BeLiAgGeS4 [I-4] by DFT-LDA => ΔHf -0.8 eV per atom
AlN [P6_3/mmc, No. 194] by r²SCAN => energy difference ΔE with respect to the wurtzite phase 340.4 meV atom⁻¹
VNa3O8 [I-42m, No. 121] by GGA-PBEsol (remark: doubtful) => directionally averaged hole effective mass (harmonic mean) 5.056 m_0
HgPbCl6 [R-3] by r2SCAN+D3(BJ) => cell volume per atom 26 Å^3/atom